compound & symmetry & case & method & remark & result & measured \\
\hline
BaPbTi2O6 & Pm & -1% biaxial strain in the (001) plane & DFT-PBE & - & hole mass (harmonic mean over directions) 0.602 m_e & - \\
GeBr4 & P21/c & at 3 GPa & rev-vdW-DF2 & doubtful & hole mass (harmonic mean over directions) 0.841 m_e & - \\
aluminium arsenide & - & +1% biaxial strain in (001), no Poisson relaxation & DFT-PBEsol & - & hole mass (harmonic mean over directions) 0.208 m_e; energy relative to the unstrained cell 2.219 meV/atom; mean in-plane stress, positive in tension 1.486 GPa & - \\
rock-salt RbF & Fm-3m & -3% biaxial strain in the (110) plane & RPBE+D3 & doubtful & hole mass (harmonic mean over directions) 3.323 m_e & - \\
elemental silicon & #12 & under biaxial strain of -0.8% in the (001) plane & DFT-PBEsol & doubtful: the gap is so narrow that the bands may be inverted & hole mass (harmonic mean over directions) 0.240 m_e & unstrained Si (Fd-3m): hole mass 0.55 m_e (density-of-states) \\
GaB4P5 & Cm & +3.6% shear strain between [001] and [010] & GFN1-xTB (tight binding) & - & hole mass (harmonic mean over directions) 0.248 m_e; energy relative to the unstrained cell 4.474 meV/atom; shear stress 2.873 GPa & - \\
cubic tungstia & - & under biaxial strain of +1.5% in the (110) plane & DFT (r2SCAN) & doubtful & hole mass (harmonic mean over directions) 1.691 m_e & - \\
rhombohedral LaGaO3 & R-3c & +0.75% uniaxial strain along [0001] & DFT (LDA) & doubtful & hole mass (harmonic mean over directions) 1.588 m_e & - \\
27R-carborundum & - & under biaxial strain of +3% in the (0001) plane & GFN1-xTB (tight binding) & - & hole mass (harmonic mean over directions) 0.761 m_e; energy relative to the unstrained cell 29.46 meV/atom; mean in-plane stress, positive in tension 13.23 GPa & unstrained SiC (α, hexagonal, P63mc): hole mass 1 m_e \\
perovskite thallium manganese trifluoride & - & - & DFT-PBE & doubtful & hole mass (harmonic mean over directions) 3.627 m_e & - \\
GeSn3S5Se3 & #6 & under biaxial strain of +1.6% in the (001) plane & DFT (r2SCAN) & - & hole mass (harmonic mean over directions) 0.591 m_e & - \\
PbZnSSe & #156 & - & DFT-PBE & - & hole mass (harmonic mean over directions) 0.730 m_e & - \\
orthorhombic perovskite sodium trifluorozincate & - & under biaxial strain of +1.5% in the (001) plane & DFT-PBEsol & doubtful & hole mass (harmonic mean over directions) 1.567 m_e & - \\
YAlSi2O7 & #5 & - & DFT-PBE & doubtful & hole mass (harmonic mean over directions) 2.748 m_e & - \\
K2ZnSiSe4 & I-4 & - & DFT-PBE & - & hole mass (harmonic mean over directions) 0.752 m_e & - \\
Ga5AlN6 & #8 & under biaxial strain of +1.5% in the (100) plane & PBEsol+D3(BJ) & - & hole mass (harmonic mean over directions) 0.439 m_e & - \\